At the r²SCAN level, the (001) surface of Zr2AlN3 (I4/mmm) (13.3 Å film) (remark: doubtful: it includes the strain energy of another functional's geometry) shows a surface energy of 1.70 J/m2.
According to MACE-MPA-0 (machine-learned potential), the (110) face of B2 nickel monoaluminide (No. 221) (thickness t = 12.2 Å) has a surface energy of 1.57 J/m2.
According to PBEsol, the (100) surface of Pt2GaSb (Pmn21) (5.7 Å film) has a surface energy of 1.23 J/m2.
According to PET-OMat-S (machine-learned potential), the (010) face of Hf2Ta3C5 (No. 71) (thickness t = 9.0 Å) has a surface energy of 1.31 J/m2.
At the PBE level, the (11-20) face of HfTaC2 (No. 166) (thickness t = 8.0 Å) (remark: doubtful: it includes the strain energy of another functional's geometry) shows a surface energy of 3.52 J/m2.
According to PET-OMat-S (machine-learned potential), the (11-20) surface of FePd (R-3m) (6.7 Å film) has a surface energy of 1.74 J/m2.
At the PET-MAD-S 1.6 (machine-learned potential) level, the (11-20) face of WC-type tantalum(III) nitride (thickness t = 8.8 Å) shows a surface energy of 3.33 J/m2.
According to PBE, the (110) face of wolfram (No. 229) (thickness t = 8.9 Å) (remark: doubtful: it includes the strain energy of another functional's geometry) has a surface energy of 3.20 J/m2. In experiments on W (Im-3m), the mean surface energy is 2.9 J/m² (crystal-vapor).
At the WC level, the (001) surface of ScAlN2 (I41/amd) (4.2 Å film) (remark: doubtful: it includes the strain energy of another functional's geometry) shows a surface energy of 1.48 J/m2.
According to PBE, the (11-20) face of L11 CuNi (thickness t = 8.7 Å) (remark: doubtful: it includes the strain energy of another functional's geometry) has a surface energy of 1.97 J/m2.
At the r²SCAN level, the (110) face of B20 PtAl (thickness t = 6.9 Å) (remark: doubtful: it includes the strain energy of another functional's geometry) shows a surface energy of 1.86 J/m2.
At the r²SCAN level, the (100) surface of Y2AlSi2 (Immm) (4.1 Å film) (remark: doubtful: it includes the strain energy of another functional's geometry) shows a surface energy of 1.35 J/m2.
According to PBEsol, the (10-10) face of MgZnSe2 (No. 186) (thickness t = 7.1 Å) has a surface energy of 0.50 J/m2.
At the PW91 level, the (11-20) face of TiNbN2 (No. 187) (thickness t = 4.4 Å) (remark: doubtful: it includes the strain energy of another functional's geometry) shows a surface energy of 2.70 J/m2.
At the PBEsol level, the (110) face of Ta2VC3 (No. 139) (thickness t = 8.7 Å) shows a surface energy of 1.68 J/m2.
At the PBE level, the (100) face of epsilon-Au3In (thickness t = 7.1 Å) (remark: doubtful: it includes the strain energy of another functional's geometry) shows a surface energy of 0.52 J/m2.
According to PET-OMat-S (machine-learned potential), the (001) face of rutile vanadium(IV) oxide (thickness t = 5.7 Å) has a surface energy of 1.23 J/m2.
At the RPBE level, the (110) face of barium zinc fluoride (No. 36) (thickness t = 12.1 Å) (remark: doubtful: it includes the strain energy of another functional's geometry) shows a surface energy of 0.46 J/m2.
At the PBEsol level, the (100) face of YCuAsP (No. 129) (thickness t = 5.7 Å) shows a surface energy of 1.53 J/m2.
At the PBE level, the (110) face of Sr2SnBiP2 (No. 99) (thickness t = 6.3 Å) shows a surface energy of 0.33 J/m2.
At the PBEsol level, the (010) face of WMoSi4 (No. 65) (thickness t = 3.9 Å) (remark: doubtful: it includes the strain energy of another functional's geometry) shows a surface energy of 2.64 J/m2.
According to PBE, the (11-20) face of Zn3SeTe2 (No. 156) (thickness t = 4.3 Å) has a surface energy of 0.18 J/m2.
According to PBE+D3(BJ), the (10-11) surface of GaAlO3 (R-3) (8.1 Å film) has a surface energy of 2.10 J/m2.
According to LDA, the (11-20) face of Cd5STe4 (No. 160) (thickness t = 8.9 Å) has a surface energy of 0.32 J/m2.
At the PBEsol level, the (110) surface of B2 TiZn (Pm-3m) (6.6 Å film) shows a surface energy of 2.08 J/m2.
At the PBE level, the (10-10) face of MoGe (No. 191) (thickness t = 6.2 Å) shows a surface energy of 1.77 J/m2.
According to PBEsol, the (11-20) face of TaSi3C4 (No. 156) (thickness t = 6.3 Å) has a surface energy of 2.37 J/m2.
At the r²SCAN level, the (101) face of Zr2Ni (No. 140) (thickness t = 4.0 Å) (remark: doubtful: it includes the strain energy of another functional's geometry) shows a surface energy of 1.80 J/m2.
At the vdW-DF-C09 level, the (110) surface of ScVSi4 (F222) (6.3 Å film) (remark: doubtful: it includes the strain energy of another functional's geometry) shows a surface energy of 2.13 J/m2.
According to PBEsol, the (010) face of HfFeSi (No. 62) (thickness t = 3.9 Å) (remark: doubtful) has a surface energy of 2.74 J/m2.
At the r²SCAN level, the (111) face of auricupride (AuCu3) (thickness t = 10.7 Å) shows a surface energy of 1.33 J/m2.
According to PBE, the (100) face of TiAg (No. 129) (thickness t = 7.1 Å) (remark: doubtful: it includes the strain energy of another functional's geometry) has a surface energy of 1.54 J/m2.